Formula	Symmetry	Method	Result
TaO(AsO4)	Pnma	DFT-r2SCAN	minimum As–O interatomic distance 1.66 Å; minimum Ta–O interatomic distance 1.90 Å
HfTiO4	I41md	DFT-r2SCAN	minimum Ti–O interatomic distance 1.94 Å; minimum Hf–O interatomic distance 2.06 Å
BaIn2(P2O7)2	C2/c, #15	DFT-r2SCAN	minimum P–O interatomic distance 1.51 Å; minimum In–O interatomic distance 2.10 Å; minimum Ba–O interatomic distance 2.82 Å
calcium hafnium oxide	R-3c, #167	DFT-r2SCAN	minimum Hf–O interatomic distance 2.08 Å; minimum Ca–O interatomic distance 2.31 Å
Sc2GeSe	R-3m, #166	DFT-r2SCAN	minimum Sc–Ge interatomic distance 2.70 Å; minimum Sc–Se interatomic distance 2.81 Å
La2Ti2O7	P21	DFT-r2SCAN	minimum Ti–O interatomic distance 1.77 Å; minimum La–O interatomic distance 2.39 Å
La2ZnO4	Pnma, #62	DFT-r2SCAN	minimum Zn–O interatomic distance 1.84 Å; minimum La–O interatomic distance 2.38 Å
HfTi2S6	P-31m	r2SCAN+rVV10	minimum Ti–S interatomic distance 2.43 Å; minimum Hf–S interatomic distance 2.52 Å
AcSI	R-3m, #166	r2SCAN+rVV10	minimum Ac–S interatomic distance 2.93 Å; minimum Ac–I interatomic distance 3.47 Å
Ni3Mo2O8(TeO3)	C2/m	r2SCAN+U	minimum Mo–O interatomic distance 1.74 Å; minimum Te–O interatomic distance 1.87 Å; minimum Ni–O interatomic distance 2.01 Å
BiScTe3	R3m, #160	r2SCAN+rVV10	minimum Sc–Te interatomic distance 2.87 Å; minimum Bi–Te interatomic distance 3.01 Å
LaCoIrO6	P312	r2SCAN+U	minimum Co–O interatomic distance 1.90 Å; minimum Ir–O interatomic distance 1.93 Å; minimum La–O interatomic distance 2.43 Å